Simulation summary

* ordered Cd$_{0.5}$Zn$_{0.5}$SnO$_3$ (R3, no. 146), +3.38% shear deformation between [1$\bar{1}$00] and [0001]: DFT-r2SCAN calculated band-gap energy 1.97 eV
* VMoSe$_5$ (vanadium molybdenum selenide) (I4mm, no. 107): MS2 calculated band-gap energy 0.00 eV
* NbIr3 (Pm-3m), at 7.5 GPa: DFT-PBE calculated band-gap energy 0.00 eV
* Se$_2$MoO$_9$ (P$\bar{3}$m1, no. 164): DFT-PBE calculated band-gap energy 0.00 eV